Computed values

DFT-HSE06 predicts that Ge on Y's site next to interstitial O in cubic Y2O3 (Ia-3) (remark: the host may rearrange around Ge_Y–O_i(+3)) has a transition level above valence band (+3/+2) of 0.65 eV and a transition level below conduction band (+3/+2) of 5.01 eV.
r2SCAN+rVV10 gives a neutral vacancy in rhombohedral bismuth (R-3m) (μ_Bi at the Bi-rich limit) a unrelaxed formation energy of 1.75 eV.
DFT-r2SCAN predicts that the (01-18) delafossite copper tantalum nitride surface (R-3m) (outermost layer N, subsurface CuTa) has an outer atoms move out from slab middle (N) of -0.05 Å.
r2SCAN with HSE06 band edges predicts that interstitial H in Sr2CoTaO6 (Fm-3m) has a transition level above valence band (+1/0) of 2.98 eV and a transition level below conduction band (+1/0) of 1.00 eV.